Simulation summary

isolated neutral Co–Hg atom pair, zero of energy at infinitely separated atoms, lowest electronic state obtained | scalar-relativistic MP2 (remark: not checked against measurements; far from CCSD(T), as second order isn't enough) | interatomic potential at 1.6 Å: 12.87 eV
Ru/Rh(110) (single adatom) | GGA-PBEsol (remark: the same calculation in r2SCAN+rVV10 missed its lab check on metal adatoms; functionals disagree on its spin) | Eb of the adatom relative to the free atom (negative = bound): -6.420 eV
molybdenum on the boron site in freestanding monolayer h-BN | HSE (remark: the electrons may not be bound; the conduction band edge is a weakly bound state; such values missed their lab check) | transition level ε(0/-) measured down from the CBM: 0.50 eV
the reaction CHCHC* → CHC* + CH* on Co/Si-terminated CoSi(100) | harmonic transition-state theory on RPBE//rev-vdW-DF2 | base-10 logarithm of the forward reaction rate constant in s⁻¹ at 200 °C: -5.1 | base-10 logarithm of the forward reaction rate constant in s⁻¹ at 300 °C: -1.9 | base-10 logarithm of the forward reaction rate constant in s⁻¹ at 400 °C: 0.5 | log₁₀(k_−1/s⁻¹), reverse step, per site with θ = 1 for each reacting adsorbate, T = 300 °C: 3.8
substitutional As on Si sites at the (101) twin boundary of MnP-type NiSi, areal solute density 1/1.01 nm⁻² | RPBE (remark: not checked against measurements; the fracture surfaces are metastable) | solute-induced change in the work of separation per solute atom in the Rice-Wang model, lowest-energy site on either fracture surface (negative = embrittling): -1.10 eV
additional H atom in a-Ru50Ta50, one simulation box, energy maximum along the lowest-barrier percolating route, surrounded by Ta at 1.83, 1.85 and 1.88 Å | r²SCAN (remark: a learned potential made the glass) | Bader charge QB of hydrogen: -0.61 e | H partial volume (approx.): 2.7 Å³ | Δr_max over all host atoms (found for Ta): 0.11 Å
breakdown of Zn(C2H5)2 already adsorbed on ruthenium (0001) into Zn(C2H5)* and C2H5* | optB88-vdW//rev-vdW-DF2 (remark: the same calculation in rev-vdW-DF2 missed its lab check; it probably has a faster way to split; no saddle was found on the path; a reactant or product has no intact minimum) | energy of the highest point on the proposed path relative to the gas-phase reactant: -1.26 eV
amorphous InGaZnO4 of low density (5.53 g/cm³), Zn atom (bonded to 4 O; 2.54 Å from the defect) at interstitial H (charge -1; as a hydroxyl; nearest metals Zn at 2.5 Å, Zn at 2.5 Å, Zn at 2.7 Å, Zn at 3.2 Å and Zn at 3.6 Å) | HSE06 on r2SCAN geometries (remark: such values missed their lab check; a learned potential made the glass; it may ionize in a larger cell; metals trap two of the electrons, and in HSE06 such forms are almost never as stable as charge +1; includes a lasting rearrangement of the glass) | ⁶⁷Zn quadrupole coupling constant (C_Q): 23.0 MHz
unmodified copper (111), ordered monolayer of the sulfonic acid C10H5F17O3S (R-SO3H → RSO3* + ½ H2, R = 1H,1H,2H,2H-perfluorodecyl), molecules packed at 3.64 per nm², 2 to a cell | r2SCAN+rVV10 on rev-vdW-DF2 geometries (remark: this kind of calculation missed its lab check; such changes were mostly too negative) | work-function modification Δϕ due to the coating: 0.83 eV
Si2Ti (space group Fddd), Pt substituting for Ti at the (001) stacking fault, displacement vector 1/4[110], lattice parameters b < a < c | r²SCAN | net atomic charge of Pt from Bader analysis, site nearest the fault plane: -1.16 e | distance between platinum and its closest atom, for Pt on the site nearest the fault plane: 2.593 Å | Q_Bader(Pt), far from the fault: -1.16 e | shortest bond length of Pt in the bulk-like region away from the fault: 2.575 Å | relaxation volume far from the fault: -1.2 Å³
beta-N4Si3, As_{N} center, charge +2, on the N site with 3 Si at 1.73 Å, atom: N with 3 Si at 1.89 Å and 1 As at 2.05 Å, 2.0 Å from the defect | r2SCAN ΔSCF (remark: such values missed their lab check) | ΔEB(N 1s) relative to the same site in the perfect lattice: 2.82 eV | ΔEB(N 1s) relative to the perfect-crystal N site average: 2.52 eV | initial-state component of the nitrogen 1s XPS chemical shift, referenced to the same crystallographic site in the defect-free host: 3.58 eV | final-state term of the N 1s CLS (referenced to the equivalent site in the defect-free bulk): -0.76 eV
amorphous In-Ga-Zn oxide (In:Ga:Zn = 1:1:2), Zn atom (with a share of the trapped electrons; neighbours O at 2.00, 2.18 and 2.19 Å; nearest metal In at 2.56 Å; 1.62 Å from the defect) at an O vacancy holding one H (charge -1; as H on metal; the missing O was bonded to 1 In and 2 Zn; nearest metals Zn at 1.6 Å, Zn at 1.9 Å, In at 2.0 Å, Zn at 3.0 Å and Zn at 3.1 Å) | HSE06 on r2SCAN geometries (remark: such values missed their lab check; a learned potential made the glass; it may ionize in a larger cell; metals trap two of the electrons, and in HSE06 such forms are almost never as stable as charge +1) | ⁶⁷Zn quadrupole coupling constant (C_Q): -23.9 MHz | electric-field-gradient (EFG) asymmetry η: 0.76
Ca replacing Ga at the 180° (10-10) DW in wurtzite-phase GaN, zigzag IDB* wall, defect charge q = -1, A_wall = 99 Å² per defect, flat-wall switching path | r2SCAN+rVV10 (remark: not checked against measurements) | domain-wall motion barrier without the defect, for the same wall area: 3.439 eV
O adatom on Mo(110) precovered with 6.2 Br atoms per nm², 1.12 nm² surface supercell | rev-vdW-DF2 (remark: this method missed its lab check on clean surfaces) | formation energy referenced to gas-phase H2O and H2: -1.57 eV | shift in adsorption energy vs. the clean surface (positive if weaker): 0.25 eV
aqueous Si–N bond hydrolysis in the silicon nitride model cluster Si(NH2)2(OH)-NHSiH3 with assistance from H2PO4⁻, associative pathway, 3 additional explicit waters, etchant concentration 1 mol/L | B3LYP-D4/C-PCM (remark: this method missed its lab check; probably overstates the barrier, as another protonated group would leave first; ωB97M-V's Si-N barriers are far below those from measured etch rates) | Gibbs free energy increase at 25 °C between the two points that define the ωB97M-V barrier: 37.3 kJ/mol
pre-reactive complex for the protonolysis reaction MoF6 + N2H4 → Mo(NH2NH)F5 + HF in the gas phase, singlet spin state | ωB97X-D3(BJ) | Mo-F bond length (bond that breaks during the reaction): 1.86 Å | MBO(Mo–F) for the bond broken during the reaction: 0.92 | H-N bond length (bond that breaks during the reaction): 1.02 Å | MBO(H–N) for the bond broken during the reaction: 0.94 | r(Mo–N) for the bond made in the reaction: 2.26 Å | MBO of the Mo–N bond that forms in the reaction: 0.72
N2OSi2 (space group Cmc21), O_{N}-V_{N} associate, charge +1, spin 1/2, about C1 symmetry, nucleus: O with 2 Si at 1.70 to 1.71 Å, part of the defect, 4.61 Å from the atom with the most spin | PBEsol on HSE06 geometries (remark: this charge is never the stable one) | isotropic ¹⁷O hyperfine constant A_iso: -29.4 MHz | anisotropic ¹⁷O hyperfine coupling constant b (A∥ = a + 2b): -3.43 MHz | ¹⁷O quadrupole coupling constant: 5.46 MHz | atomic spin population (Voronoi partitioning): 0.030 electrons
ligand-exchange reaction [Cu(H2O)4]⁺ + C6H5N3 → [Cu(C6H5N3)(H2O)2]⁺ + 2 H2O in aqueous solution, ligand, in any protonation state: benzotriazole | ωB97M-V/C-PCM//B3LYP-D4 with no outer waters (remark: the same calculation in ωB97M-V/SMD missed its lab check) | base-10 logarithm of the binding constant K at 25 °C: 4.4
reaction Cu(P(CH3)3)(acac)(g) + 3 Al(CH3)3(g) → CuAl2(s) + Al(acac)(CH3)2(g) + P(CH3)3(g) + 7/16 CH2CCHCCH(g) + 77/16 CH4(g), acac: acetylacetonate | r2SCAN+rVV10//rev-vdW-DF2 (remark: this method missed its lab check, putting depositions too far uphill) | E_elec(products) − E_elec(reactants): -3.52 eV | free energy of reaction, ΔGr, at 200 °C and a partial pressure of 1 bar for each gas: -4.70 eV | free energy of reaction, ΔGr, at 300 °C and a partial pressure of 1 bar for each gas: -4.94 eV | free energy of reaction, ΔGr, at 400 °C and a partial pressure of 1 bar for each gas: -5.17 eV
isolated neutral Mg–Sc atom pair, zero of energy at infinitely separated atoms, lowest electronic state obtained | scalar-relativistic ωB97M-V (remark: not checked against measurements) | interatomic potential at 0.45 Å: 815.1 eV | interatomic potential at 0.5 Å: 597.8 eV | interatomic potential at 0.6 Å: 344.8 eV | interatomic potential at 0.7 Å: 217.4 eV | interatomic potential at 0.8 Å: 147.3 eV | interatomic potential at 0.9 Å: 103.4 eV
bulk In2O3 (space group Ia-3), etch reaction 1/2 In2O3(s) + 3 HCl(g) + 2 PEt3(g) → InCl3(PEt3)2(g) + 1.5 H2O(g) | RPBE//r2SCAN+rVV10 (remark: only r2SCAN+rVV10 has a lab check's verdict) | overall reaction energy per atom removed: -2.64 eV
wurtzite-structure AlN with 16.7% of its cation sites occupied by In, (0001) film, -2% biaxial strain, one Al40In8N48 SQS, lowest-barrier unconstrained switching path found, 48 f.u. | HSE06 on r2SCAN+rVV10 geometries (remark: not checked against measurements) | ferroelectric switching barrier: 102.9 meV per formula unit
the gas-phase dissociative electron attachment e⁻ + CrS → Cr⁻ + S | PBE0-D3(BJ)//ωB97X-D3(BJ) (remark: not checked against measurements) | thermochemical threshold Eth(0 K): 2.76 eV
2×1 reconstruction of the clean Si(001) surface, reaction PH3(g) → PH2* + H* (dissociative adsorption; PH2 goes to the Si atom and H to the C atom) at the two atoms of one dimer (bare Si and bare C), surface cell area 2.36 nm² | transition-state theory on r2SCAN+rVV10 (remark: this method missed its lab check on barriers) | log rate (base 10, s⁻¹ per free site) with the gas at 1 Torr as the initial state, at 400 °C: 4.2 | log rate (base 10, s⁻¹ per free site) with the gas at 1 Torr as the initial state, at 600 °C: 3.9 | log rate (base 10, s⁻¹ per free site) with the gas at 1 Torr as the initial state, at 800 °C: 3.7 | log rate (base 10, s⁻¹ per free site) with the gas at 1 Torr as the initial state, at 1000 °C: 3.6
RuCl2(CO)3 → RuCl(CO)3 + Cl (gas phase) | ωB97M-V//ωB97X-D3(BJ) (remark: not checked against measurements) | 0 K bond dissociation energy: 2.88 eV
Sn(NMe2)4 adsorbed on bare α-quartz SiO2(0001), closed by siloxane bridges, coverage 0.70 per nm², intact | ωB97M-V//r2SCAN+rVV10 (remark: not checked against measurements) | E_ads (negative for stable adsorption): -0.81 eV
HCl on Al-terminated Al3Ta(110) | optB88-vdW//rev-vdW-DF2 (remark: the same calculation in rev-vdW-DF2 missed its lab check) | adsorption energy (negative values indicate binding): -0.30 eV
2H-WS2 (space group P63/mmc), Bi on S's site | r2SCAN+rVV10 | unpaired electron number in the q = 0 state: 1 | unpaired electron number in the q = -1 state: 0.0 | Bi local moment for q = 0 (PAW sphere): 0.22 μB
wurtzite-structure ZnO with 8.33% of its cation sites occupied by Be, (0001) thin film under -1% biaxial strain, one quasirandom Zn44Be4O48 supercell | r2SCAN+rVV10 (remark: this method missed its lab check) | electronic dielectric constant in the basal plane: 4.16 | ε∞,∥: 4.28
Si44N62H26 model of a-SiN:H with 20% hydrogen content, one H2O molecule, most favorable site in one cell, center to nearest glass atom 2.12 Å before insertion, shortest contact after insertion 1.88 Å for H–N, no thermal motion | r2SCAN+rVV10 (remark: the glass is a bond-switching model; for the intact gas, which may also react with the glass) | highest harmonic frequency of the guest (host atoms fixed): 3780 cm^-1 | harmonic wavenumber ν̃ of the 2nd highest guest mode in a rigid glass matrix: 3380 cm^-1 | 3rd highest harmonic frequency of the guest (host atoms fixed): 1610 cm^-1 | harmonic vibrational frequency of the guest's 4th highest mode with the glass atoms frozen: 750 cm^-1 | harmonic vibrational frequency of the guest's 5th highest mode with the glass atoms frozen: 510 cm^-1 | harmonic vibrational frequency of the guest's 6th highest mode with the glass atoms frozen: 340 cm^-1
otherwise Cl-covered Si(001)-2×1, reaction SiHCl3(g) → SiHCl2* + Cl* (dissociative adsorption) at the two atoms of one dimer (bare Si and bare Si), 2.36 nm² cell | transition-state theory on r2SCAN+rVV10 (remark: this method missed its lab check on barriers) | log10 k (s⁻¹) for barrier crossing from the adsorbed state, 800 °C: 10.7 | log10 k (s⁻¹) for barrier crossing from the adsorbed state, 1000 °C: 10.9
amorphous Si36N22C28H54 (SiCN:H, [H] = 39 at.%), reaction Si-C + H2 → Si-H + H-C of one molecule with one Si-C bond, one bond chosen for a low TS, 1.95 Å long, coordination 2 N + 2 C at the attacked Si and 1 H + 3 Si at the leaving C, angles to the bond at that C 85°, 108°, 122° | rev-vdW-DF2 on r2SCAN+rVV10 geometries (remark: barely checked against measurements; the glass is a bond-switching model; probably about 0.2 eV too low, to judge by coupled cluster on molecules) | energy of the transition state with respect to the separated reactants (free molecule and glass): 1.78 eV | ΔE‡ relative to the molecule's lowest minimum beside the bond: 1.93 eV